Calculated properties

Compound & Space group & System & Method & Result \\
\hline
Rh$_3$V$_2$ & Immm & under 12 GPa & PBEsol & minimum optical phonon frequency ω$_{min}$ at the Γ point (imaginary modes negative) 101.3 cm⁻¹ \\
purple plague (AuAl$_2$) & - & (001) plane strained biaxially by +1.2% & r²SCAN+SOC & density of states N(E) averaged over approximately E$_F$ ± 0.2 eV 0.287 states/eV per atom; mean carrier speed at the Fermi energy 10.62 10⁵ m/s \\